Q: What does PET-OMAD-S (machine-learned potential) give for IrPt$_2$Ge$_4$ [#12] (remark: without LO-TO splitting)?
A: The highest optical phonon frequency at Γ is 258 1/cm.